- Sc2TiAl6 [I41/amd, No. 141]: DFT (LDA) spin-fluctuation repulsion parameter μₛ 0.26